Compound & Space group & System & Functional & Energy of filled surface states above the top of the valence band [eV] & Mean tensile surface stress (τ_11 + τ_22)/2 [N/m] \\
\hline
Ca2BiO4 & Fd-3m & (111) surface, ending in half a plane of Ca over Bi & r2SCAN & 0.19 & -0.4 \\
C5H9Cl5MoNO2(1 0 0) surface & P21, no. 4 & top layer H, then H, half a plane of H, 2 C, half a plane of H, OH and Cl & r2SCAN+rVV10 & 0.17 & 0.0 \\